Within r2SCAN+rVV10 on rescaled rev-vdW-DF2 geometries, C substituting for one Ru atom 2.3 Å beneath the stepped Ru(10-15) surface (C does not stay on-site when relaxed) (remark: the same calculation in rev-vdW-DF2 missed its lab check on pure metals) is found to have a reaction energy for C substitution on the Ru site, consuming CH$_4$(g) and producing 2 H$_2$(g) and Ru(s) of 3.06 eV and a segregation energy relative to the equivalent site 3.9 Å below the surface (negative if this site is favored) of -1.44 eV.
Within PBEsol ΔSCF on r2SCAN geometries, the point defect $\mathrm{F_{i}}$ in zinc-blende SiGe in F-43m, cubic (an ordered alloy, charge -1, atom: Si with 4 Ge at 2.39 to 2.42 Å and 1 F at 2.52 Å, 2.5 Å from the defect) (remark: such values missed their lab check; one k-point can split like atoms by about 0.3 eV; the frozen core may make Si's shifts 10 to 20% too large) is found to have a ΔE$_B$(Si 2p) relative to the perfect crystal of -0.29 eV.
Within scalar-relativistic CCSD(T), an isolated pair of neutral H and C atoms (lowest electronic state found, head-on collision, by centre-of-mass energy) (remark: not checked against measurements) is found to have a distance of closest approach at 1000 eV of 0.0628 Å.
Within r2SCAN with semicore states, non-crystalline In-Ga oxide of metal composition In:Ga = 1:1 (undefected) (remark: such values missed their lab check, which had only other elements; a learned potential made the glass) is found to have an ensemble average of the mean ¹¹⁵In C_Q magnitude over 4 quenched structures of 233 MHz, an average magnitude of the ¹¹⁵In quadrupole coupling constant C_Q, lowest of 4 melt-quenched structures of 229 MHz, a mean ¹¹⁵In NQCC magnitude (C_Q, highest of 4 quenched configurations) of 235 MHz and a scatter (1σ) of the mean size of the quadrupole coupling C_Q of ¹¹⁵In (over 4 quenched samples) of 3 MHz.
Within harmonic transition-state theory on r2SCAN+rVV10//rev-vdW-DF2, SiI$_2$CH$_3$* → CH$_3$* + SiI$_2$* on Si-terminated tetragonal WSi$_2$(112) (remark: the same calculation in rev-vdW-DF2 missed its lab check on barriers; only an estimate, as no saddle converged) is found to have a log10 of the rate constant of the forward reaction in s⁻¹ at 200 °C of 1.5, a log10 of the rate constant of the forward reaction in s⁻¹ at 300 °C of 3.4 and a log10 of the rate constant of the forward reaction in s⁻¹ at 400 °C of 4.8.
Within optB88-vdW//rev-vdW-DF2, adsorbed OH on Si-terminated NbSi$_2$(10-12) (remark: the same calculation in rev-vdW-DF2 missed its lab check) is found to have a ΔE$_{form}$ (ref. H$_2$O(g) and H$_2$(g)) of -1.30 eV.
Within r2SCAN+rVV10, trimethylgallium adsorbed on OH-terminated amorphous HfO$_2$ (6.7 OH nm⁻²) (1.19 nm² supercell) (remark: one patch of a glass that a learned potential made) is found to have a change in surface dipole moment per simulation cell upon adsorption (positive when its positive end faces outward) of -0.41 e Å, a ZPE correction to E$_{ads}$ of 0.06 eV and an entropy of adsorption in the harmonic approximation at 250 °C and 1 bar of -190 J/(mol K).
Within PBEsol ΔSCF on HSE06 geometries, an O atom (bonded to 3 Al at 1.79 to 1.81 Å; 2.5 Å from the defect's centre; 2.6 Å into the amorphous Al2O3 from the interface) at an O vacancy (charge +2; 3.3 Å into the amorphous Al2O3 from the interface) in a stack of Al2O3 on cation-terminated In0.5Ga0.5As(001) (remark: atoms' shifts narrowly missed their lab check; one small model of the interface; the alloy is an ordered stand-in) is found to have an O 1s binding energy shift relative to the average inside the defect-free amorphous Al$_2$O$_3$ of 1.16 eV, an initial-state contribution to the O 1s core-level shift relative to the mean line position inside defect-free amorphous Al$_2$O$_3$ of 1.34 eV and a final-state term in ΔE$_B$(O 1s), taking the interior mean of the defect-free amorphous Al$_2$O$_3$ as zero of -0.18 eV.
Within r2SCAN on r2SCAN+rVV10 geometries, a Cl atom (bonded to Si of the surface) of reacted SiH2Cl2 (split into ClH2Si (on Si) and Cl (on Si)) on p(2×2) asymmetric-dimer reconstruction of clean Si(100) (surface concentration Γ = 0.85 nm⁻²) (remark: other products may be lower) is found to have a Bader atomic charge q(Cl) in the electronic ground state of -0.77 e, a q$_{Bader}$(Cl) with the core hole (hole charge included) of -0.03 e and a Bader electron gain ΔN of the adsorbate in response to core ionization (overestimates the transferred charge) of 0.11.
Within harmonic transition-state theory on r2SCAN+rVV10//rev-vdW-DF2, CH$_2$OH* dissociation into CH$_2$* and OH* on Mo(321) (remark: the same calculation in rev-vdW-DF2 missed its lab check on barriers) is found to have a log10 of the rate constant of the forward reaction in s⁻¹ at 200 °C of 10.1, a log10 of the rate constant of the forward reaction in s⁻¹ at 300 °C of 10.6, a log10 of the rate constant of the forward reaction in s⁻¹ at 400 °C of 11.0 and a lg(k$_{rev}$/s⁻¹) at 300 °C, site-normalised, unit coverages of -7.7.
the gas-phase reaction Ir(acac)(cod) → Ir(CH3)(cod) + CH3C(O)CHCO (acac: acetylacetonate, cod: 1,5-cyclooctadiene) was studied in r2SCAN-D4//PBE0-D3(BJ) (remark: the same calculation in ωB97M-V missed its lab check on main-group barriers; the saddle lies below the separated products; a bond opens before this saddle, over an unknown barrier), where its activation enthalpy ΔH‡ at 298 K, one step equals 158.3 kJ/mol.
The point defect $\mathrm{Sc_{In}}$ in cubic indium oxide (In site with C2 symmetry, neutral charge state, defect concentration 1 × 10²⁰ cm⁻³) was studied in r2SCAN + T-matrix and Boltzmann transport (remark: this method missed its lab check), where its κ$_L$ (300 K, defect mass perturbation only) equals 13.0 W m⁻¹ K⁻¹ and its lattice thermal conductivity at 300 K with defect scattering from force-constant changes only equals 13.4 W m⁻¹ K⁻¹.
hexagonal vanadium diboride (single-crystalline, (10-10) top surface, in-plane current with I ⟂ [-12-10], specularity parameter p = 0 at all surfaces) was studied in r2SCAN + a Boltzmann size-effect model (remark: not checked against measurements; its bulk resistivity comes from a calculation that missed its lab check), where its 295 K resistivity of a square nanowire, 5 nm × 5 nm cross-section equals 18.1 uOhm cm, its 295 K resistivity of a square nanowire, 10 nm × 10 nm cross-section equals 12.1 uOhm cm and its 295 K resistivity of a square nanowire, 20 nm × 20 nm cross-section equals 9.11 uOhm cm.
TiO$_2$ in its rutile form ((111) epi layer, imposed strain = 25% of the fully clamped value on IrO$_2$, sp. gr. C2/m) was studied in HSE06 on r2SCAN+rVV10 geometries (remark: not checked against measurements; its symmetry isn't settled), where its calculated VBM–CBM gap equals 3.41 eV.
An In atom (bonded to 6 O; 3.65 Å from the defect) at an O vacancy holding one H (charge +1; as H on metal; the missing O was bonded to 1 In and 3 Zn; nearest metals Zn at 2.0 Å, Zn at 2.0 Å, In at 2.4 Å, Zn at 2.4 Å and Zn at 3.2 Å) in amorphous In-Zn oxide (In:Zn = 1:3) was studied in LAK on r2SCAN geometries (remark: such values missed their lab check, which had only other elements; a learned potential made the glass), where its quadrupole coupling constant C_Q of ¹¹⁵In equals -132 MHz.
An In atom (bonded to 5 O and 1 H; to 6 O without the defect; 2.03 Å from the defect) at an O vacancy holding one H (charge +1; as H on metal; the missing O was bonded to 4 In; nearest metals In at 2.0 Å, In at 2.2 Å, In at 2.8 Å, In at 3.0 Å and In at 3.6 Å) in non-crystalline In-Zn oxide of metal composition In:Zn = 5:1 was studied in r²SCAN (remark: such values missed their lab check, which had only other elements; a learned potential made the glass), where its quadrupole coupling constant C_Q of ¹¹⁵In equals 60 MHz and its η$_Q$ equals 0.73.